DFT results

Compound; Symmetry; System; Theory; Remark; Result
Ca2BN2F; Pnma; Ni_B defect, 1 of 8 replaced; TM; -; theoretical ε(lowest unoccupied) − ε(highest occupied) 0.065 eV
r-BN; R3m; neutral B_i defect, 64-atom simulation cell; r2SCAN+rVV10; -; maximum atomic displacement in the host lattice 0.236 Å
SrPt2Zn4; P42/mnm; neutral Pt vacancy, 28-atom cell, from the pure elements; HSE06 hybrid DFT; doubtful: it includes the strain energy of another functional's geometry; E_f 2.0 eV
InMgLiO3; Imm2; -; SevenNet-0+D3(BJ) (machine-learned potential); -; cell volume per atom 10 Å3/atom
(110) SnCuBa surface; C2/m; d_slab = 8.3 Å; optB86b-vdW; doubtful: it includes the strain energy of another functional's geometry; surface formation energy 0.9 J/m^2
NpCs2Br6; Fm-3m; K_Cs defect, 1 of 8 replaced; DFT (PBEsol); -; "lattice parameter a 10.95 Å; average bond length at the dopant site (12 nearest neighbors) 3.817 Å; ΔV_atom/V_atom -0.455 %"
(100) NiNbSi surface; P4/nmm; d_slab = 8.8 Å; DFT-LDA; -; electron work function 4.6 eV
HgPF6Br; P1; 2D sheet, 2 ML; HSE06+D3; -; theoretical bandgap 1.1 eV
Pb3Sn5Ca4Eu2; C2; -; DFT (PBEsol); -; cell volume per atom 31 Å3/atom
Sc2N; -; thin film exposing the (001) face, t ≈ 7 Å, outermost Sc atoms replaced with Ti; r2SCAN meta-GGA; -; net magnetic moment μ 0.5 μB/atom
(100) AlSc4YN6 surface; C2/m; d_slab = 14.2 Å; r2SCAN meta-GGA; doubtful: the cell's symmetry or starting geometry may have kept it from a lower structure; theoretical Eg^dir 0.334 eV
(010) Y6C2N surface; C2/m; d_slab = 3.5 Å; r2SCAN meta-GGA; -; electron work function 2.8 eV